{"formula": "K₃Zn₂F₇", "sg": "I4/mmm, No. 139", "case": "Zn self-interstitial", "xc": "r2SCAN with HSE06 band edges", "remark": "further charges may be stable", "zero-phonon line for hole capture in charge state 0 [eV]": 3.88, "lattice relaxation energy for hole capture by the 0 charge state [eV]": 1.98, "mean phonon energy ħω for hole capture at q = 0 [meV]": 30, "Huang–Rhys factor S (lower bound, hole capture, q = 0)": 67.0, "classical barrier height Eb for nonradiative h⁺ capture at q = 0 [eV]": 0.46, "peak emission energy Eem for hole capture at charge 0 (if radiative) [eV]": 1.90}